A neutral Au-on-Mg antisite (7-fold site) in Mg4NiAu2 in R-3m (28-atom cell, from the pure elements) was studied in PET-OMat-S (machine-learned potential), where its E_f equals 0.52 eV.
Within r2SCAN, the neutral Fr vacancy in FrSrF3 in Pm-3m (relative to the pure elements, supercell of 35 atoms) is found to have an E_f of 6.76 eV.
The neutral Zr vacancy in ZrNbO4 in C2/m (relative to the pure elements, supercell of 36 atoms) was studied in r2SCAN, where its E_f equals 3.61 eV.
Within MACE-MPA-0 (machine-learned potential), the neutral Y vacancy in Mg2Y2Cu in C2/c (relative to the pure elements, supercell of 30 atoms) is found to have an E_f of 1.68 eV.
Within PET-OMat-S (machine-learned potential), neutral antisite As on the Sb sublattice in La6Sb2AsTe3 in P-1 (relative to the pure elements, supercell of 36 atoms) is found to have an E_f of -0.64 eV.
Within LDA, the neutral Al vacancy (site 1 of 4) in ordered Ga0.5Al0.5P in C2 (relative to the pure elements, supercell of 32 atoms) (remark: doubtful: it includes the strain energy of another functional's geometry) is found to have an E_f of 4.95 eV.
The neutral Nb vacancy (site 5 of 5) in TaNb14Sb in P4/mmm (relative to the pure elements, supercell of 32 atoms) was studied in OFR2 (remark: doubtful: it includes the strain energy of another functional's geometry), where its E_f equals 2.73 eV.
Within r²SCAN+SOC, neutral antisite Zn on the In sublattice (2-fold site) in Rh2ZnIn5 in P42/m (relative to the pure elements, supercell of 32 atoms) (remark: doubtful: it includes the strain energy of another functional's geometry) is found to have an E_f of 0.09 eV.